At the GAM level, Be2GeTiP4 in I-4, no. 82 shows an electron effective mass m* of 0.54 m₀. At the PET-OMAD-S+D3(BJ) (machine-learned potential) level, cubic rubidium magnesium chloride ((110) plane strained biaxially by +1%, remaining dimensions unchanged) shows a ΔE vs. the undeformed cell of 1.317 meV/atom and an average in-plane stress (tensile positive) of 0.868 GPa.